With the bands' velocities (r2SCAN, with PBEsol's spin-orbit correction), we obtain for MoWB4 (Pmmn) (spin-orbit: if heavy) a plasma energy in r2SCAN, with any correction for spin-orbit coupling of 2.82 eV.

Calculations on NiGe2O6 (P42/mnm) (temperature: 300) with r2SCAN yield a lattice thermal conductivity in its best direction at 300 K by the Boltzmann equation in r2SCAN of 43.89 W/(m K), a mean lattice thermal conductivity with one isotope of each element at 300 K by the Boltzmann equation in r2SCAN of 37.89 W/(m K), a share of the heat-carrying phonons' scattering that is by four-phonon collisions at 300 K by the Boltzmann equation in r2SCAN of 4.3 %, a free path beyond which half of the heat is carried at 300 K by the Boltzmann equation in r2SCAN of 80.7 nm, a lattice thermal conductivity along a at 300 K by the Boltzmann equation in r2SCAN of 31.60 W/(m K) and a lattice thermal conductivity along b at 300 K by the Boltzmann equation in r2SCAN of 31.60 W/(m K).

With r2SCAN, we obtain for ZnGa2GeN4 (I-42m) (temperature: 300) a lattice thermal conductivity in its best direction at 300 K by the Boltzmann equation in r2SCAN of 88.56 W/(m K), a mean lattice thermal conductivity with one isotope of each element at 300 K by the Boltzmann equation in r2SCAN of 95.30 W/(m K), a share of the heat-carrying phonons' scattering that is by four-phonon collisions at 300 K by the Boltzmann equation in r2SCAN of 3.4 %, a free path beyond which half of the heat is carried at 300 K by the Boltzmann equation in r2SCAN of 330.4 nm, a lattice thermal conductivity along a at 300 K by the Boltzmann equation in r2SCAN of 84.66 W/(m K) and a lattice thermal conductivity along b at 300 K by the Boltzmann equation in r2SCAN of 84.66 W/(m K).

With r2SCAN+U, we obtain for MnBi2O4 (P21/c) a largest atomic moment of 4.19 μB, a magnetisation of 0.00 T and a lead of parallel spins over the best other order of -22 meV per magnetic atom.